First-principles data

We ran SevenNet-0 (machine-learned potential) on an orthorhombic CoCuAl2(010) slab in Pmc21 (5.1-Å-thick slab) and found that its surface energy is 1.64 J/m2.

When the (010) surface of brookite TiO2 in Pbca (13.8 Å film) is calculated with SevenNet-l3i5 (machine-learned potential), the surface energy is 0.81 J/m2. Experimentally, TiO2 (brookite, Pbca) has a mean surface energy of 1 J/m² (calorimetry).

We ran PBE on a LiNbO3-type MgSiO3(11-20) slab (7.3-Å-thick slab) and found that its surface energy is 0.97 J/m2.

When a trigonal MgZn2S2Se(11-20) slab in P3m1 (7.9-Å-thick slab) is calculated with PW91 (remark: doubtful: it includes the strain energy of another functional's geometry), the surface energy is 0.45 J/m2.